Calculated properties

Task: estimate the LAK on r2SCAN geometries result for an O atom (bonded to 1 In, 2 Ga and 1 Zn at 1.85 to 2.50 Å) in low-density a-InGaZnO<sub>4</sub> (ρ = 5.53 g/cm³) (sample 8, generated by quenching, no defect introduced) (remark: such values missed their lab check; a learned potential made the glass).
Answer: ¹⁷O C_Q 2.56 MHz